DFT results

Q: What does transition-state theory with Eckart tunneling on ωB97M-V//ωB97X-D3(BJ) give for MoO2I2 + SiH4 → MoO2(SiH3)I + HI (silylation, gas phase) (remark: not checked against measurements)?
A: The log10 of the reaction probability per collision (100 °C, high-pressure limit) is -25.6, the log10 of the reaction probability per collision (200 °C, high-pressure limit) is -20.9, the log10 of the reaction probability per collision (300 °C, high-pressure limit) is -17.8 and the log10 of the reaction probability per collision (400 °C, high-pressure limit) is -15.6.

Q: What does transition-state theory on optB88-vdW//r2SCAN+rVV10 give for the reaction Al(iBu)3 → AlC4H9* + C4H9* + C4H9* (in which further bonds part too; Al(iBu)3 = triisobutylaluminium) on bare Ru(0001) surface (lateral cell area 1.57 nm², under 10 Pa of gas) (remark: r2SCAN+rVV10 missed its lab check on sticking probabilities; an upper limit; no saddle was found)?
A: The log10 of the reaction probability per collision (250 °C) is 0.0.